[PBE+D3(BJ)] As₂InB₃N₆ in P3m1, at 8 GPa: average volume per atom = 10.6 Å^3/atom
[MACE-MPA-0 (machine-learned potential)] VTiSr₂O₆ in P4/mmm, +1.6% biaxial strain in the (100) plane: average volume per atom = 12.4 Å^3/atom